{"compound": "rhombohedral In2Al5As7", "space_group": "R3m, rhombohedral", "method": "GAM", "formation energy from the elements [eV/atom]": 0.11}